MnNb2O6 [P42/mnm] by r2SCAN+U → formation energy -2.82 eV/atom
Sr4CdSi7 [Fmm2] by r²SCAN → modulus of rigidity (G) 34 GPa, E 85 GPa
Cs2PbMgTe4(013) surface [Fddd] by r2SCAN+rVV10 → E_surf 0.18 J/m2
PbSnO4 [P21212] by HSE06 → average volume per atom 12.6 Å³/atom
ScZrSb [I4/mmm] by r2SCAN+rVV10 → calculated density 6.26 g/cm³, signed distance to the hull of all other phases (positive above) 5 meV atom⁻¹, energy of cohesion 5.18 eV/atom, Fermi-level density of states 1.05 per eV per atom
Rb2Li2Mg3H5F5 [Immm] by r2SCAN+rVV10 → modulus of rigidity (G) 40 GPa, E 96 GPa
YMgAu2(331) surface [Fm-3m] by r²SCAN → E_surf 1.10 J/m2
Sc2SnTe(10-14) surface [R-3m] by r2SCAN+rVV10 → E_surf 0.74 J/m2
InGaAl2Bi3As [Cm] by r²SCAN → modulus of rigidity (G) 25 GPa, E 65 GPa
Si31C33 [P-43m], temperature: 300 by r²SCAN → maximum directional lattice thermal conductivity at 300 K from the Boltzmann transport equation with r2SCAN 267.16 W/(m K), average lattice thermal conductivity κL at 300 K without isotope scattering (Boltzmann transport equation, r2SCAN) 288.67 W/(m K), r2SCAN BTE 4ph share of heat-carrying phonon scattering at T = 300 K 1.3 %, cutoff MFP giving half of the total lattice thermal conductivity at 300 K by the BTE with the r2SCAN meta-GGA 579.2 nm, phononic thermal conductivity κph parallel to the crystallographic a axis at 300 K from the BTE at the r2SCAN level 267.16 W/(m K), κph(300 K) parallel to b from the Peierls–Boltzmann equation at the r²SCAN level 267.16 W/(m K)
HfTa2As [Cmcm], (010) surface by r²SCAN → E_surf 1.61 J/m2
AgCu4Ta3O12 [P-1], temperature: 300, mass of: Ag, mass: 209.0 by Boltzmann equation in r2SCAN+U, with Ag's mass set to 209 → mean phonon Γ/ω at 300 K (r2SCAN+U BTE, atomic mass of one species altered) 2.26 %, fraction of κL due to wave-like tunneling at 300 K from the r2SCAN+U Boltzmann transport equation with one element's atomic mass altered 24.66 %, proportion of heat-carrying phonon scattering caused by 4-phonon interactions at 300 K (Peierls-Boltzmann equation, r2SCAN with a Hubbard U correction, one element assigned a different mass) 10.0 %, phonon mean free path at 50% cumulative lattice thermal conductivity at 300 K (BTE, r2SCAN+U, one element's mass changed) 8.5 nm